DFT-r2SCAN predicts that a near-interface Si dangling bond with three Si back-bonds at HfSiO4/Si(001) (0.6 Å into the Si from interface 1, the upper (001) face of Si against HfSiO4, total charge 0, reaction: Si• + H2S → Si-SH + H) (remark: one path at one site in one model; a route with other bond changes is lower; the released atom ends up bonded, not free; an end point may not be fully relaxed; more than one step, with one saddle converged; the path dips below its start; only H's modes are counted; not checked against measurements) has a ΔZPE of the forward barrier for H of -0.192 eV, a zero-point vibrational energy (ZPVE) correction to the forward barrier height, deuterium case of -0.136 eV, a zero-point vibrational energy correction to the reverse activation barrier, ordinary hydrogen (¹H) of -0.100 eV, a ΔZPE of the reverse barrier with deuterium of -0.071 eV, a zero-point energy contribution to ΔE of reaction, with hydrogen of -0.092 eV and a zero-point energy correction to the reaction energy, with deuterium of -0.065 eV.

DFT-r2SCAN predicts that the nitrogen dangling bond backed by one aluminum and two gallium atoms in the vicinity of the Al2O3/Al0.25Ga0.75N(0001) interface (1.1 Å into the Al0.25Ga0.75N from interface 2, the N face, (000-1), of Al0.25Ga0.75N against Al2O3, total charge 0, reaction: N-H → bare N + H on a nearby anion) (remark: one path at one site in one model; the end is hardly a minimum; only H's modes are counted, with one too many at the saddle; not checked against measurements) has a ΔZPE of the forward barrier for H of -0.142 eV, a zero-point vibrational energy (ZPVE) correction to the forward barrier height, deuterium case of -0.101 eV, a zero-point vibrational energy correction to the reverse activation barrier, ordinary hydrogen (¹H) of -0.113 eV, a ΔZPE of the reverse barrier with deuterium of -0.080 eV, a zero-point energy contribution to ΔE of reaction, with hydrogen of -0.029 eV and a zero-point energy correction to the reaction energy, with deuterium of -0.020 eV.

DFT-r2SCAN predicts that an As dangling bond (backed by two Ga and one In) near the interface of Al2O3 on In0.5Ga0.5As(110) (1.0 Å into the In0.5Ga0.5As from interface 1, the upper (110) face of In0.5Ga0.5As against Al2O3, total charge +1, reaction: As-H + H in a bond of the channel → bare As + H2) (remark: one path at one site in one model; the bonds that change differ from those named; only H's modes are counted; not checked against measurements) has a ΔZPE of the forward barrier for H of -0.106 eV, a zero-point vibrational energy (ZPVE) correction to the forward barrier height, deuterium case of -0.075 eV, a zero-point vibrational energy correction to the reverse activation barrier, ordinary hydrogen (¹H) of -0.083 eV, a ΔZPE of the reverse barrier with deuterium of -0.059 eV, a zero-point energy contribution to ΔE of reaction, with hydrogen of -0.022 eV and a zero-point energy correction to the reaction energy, with deuterium of -0.016 eV.

DFT-r2SCAN predicts that an N-vacancy defect near the interface of pseudomorphically strained Al0.5Ga0.5N on GaN(0001) (1.0 Å into the Al0.5Ga0.5N from interface 1, the Ga face, (0001), of GaN against Al0.5Ga0.5N, total charge +2, reaction: H in the N vacancy → the vacancy + H on a nearby anion) (remark: one path at one site in one model; the products have a lower arrangement; only H's modes are counted; not checked against measurements) has a ΔZPE of the forward barrier for H of 0.009 eV, a zero-point vibrational energy (ZPVE) correction to the forward barrier height, deuterium case of 0.007 eV, a zero-point vibrational energy correction to the reverse activation barrier, ordinary hydrogen (¹H) of -0.153 eV, a ΔZPE of the reverse barrier with deuterium of -0.109 eV, a zero-point energy contribution to ΔE of reaction, with hydrogen of 0.163 eV and a zero-point energy correction to the reaction energy, with deuterium of 0.115 eV.

rev-vdW-DF2 gives the reaction Cu(P(CH3)3)(Cp)* + O* → Cu(cyclo[CCHCHCHCH])(P(CH3)3)* + OH* on Cu(111) a ZPE correction to Ea,fwd of -0.14 eV.

DFT-r2SCAN gives V_O near the SiO2/Si(001) interface, model 3 (0.9 Å into the Si from interface 1, total charge 0, reaction: Si-Si + H2 → Si-H + H-Si) (remark: one path at one site in one model; only H's modes are counted; not checked against measurements) a ΔZPE of the forward barrier for H of -0.015 eV, a zero-point vibrational energy (ZPVE) correction to the forward barrier height, deuterium case of -0.011 eV, a zero-point vibrational energy correction to the reverse activation barrier, ordinary hydrogen (¹H) of -0.081 eV, a ΔZPE of the reverse barrier with deuterium of -0.058 eV, a zero-point energy contribution to ΔE of reaction, with hydrogen of 0.066 eV and a zero-point energy correction to the reaction energy, with deuterium of 0.047 eV.

DFT-r2SCAN gives a Si dangling bond backed by three C near the nitrided SiO2/4H-SiC interface on the polar faces (0.7 Å into the 4H-SiC from interface 1, the Si face, (0001), of 4H-SiC against nitrided SiO2, total charge 0, reaction: Si-H + NH3 → Si-NH2 + H2) (remark: one path at one site in one model; an end point may not be fully relaxed; only H's modes are counted; not checked against measurements) a ΔZPE of the forward barrier for H of -0.163 eV, a zero-point vibrational energy (ZPVE) correction to the forward barrier height, deuterium case of -0.115 eV, a zero-point vibrational energy correction to the reverse activation barrier, ordinary hydrogen (¹H) of -0.068 eV, a ΔZPE of the reverse barrier with deuterium of -0.048 eV, a zero-point energy contribution to ΔE of reaction, with hydrogen of -0.095 eV and a zero-point energy correction to the reaction energy, with deuterium of -0.067 eV.

DFT-r2SCAN gives a normal Ge-O bond in the near-interface region of the HfO2/Ge(001) stack (0.0 Å into the Ge from interface 1, the upper (001) face of Ge against HfO2, total charge 0, reaction: Ge-O + H2 → Ge-H + H-O) (remark: one path at one site in one model; the bonds that change differ from those named; an end point may not be fully relaxed; only H's modes are counted; not checked against measurements) a ΔZPE of the forward barrier for H of -0.047 eV, a zero-point vibrational energy (ZPVE) correction to the forward barrier height, deuterium case of -0.033 eV, a zero-point vibrational energy correction to the reverse activation barrier, ordinary hydrogen (¹H) of -0.148 eV, a ΔZPE of the reverse barrier with deuterium of -0.105 eV, a zero-point energy contribution to ΔE of reaction, with hydrogen of 0.102 eV and a zero-point energy correction to the reaction energy, with deuterium of 0.072 eV.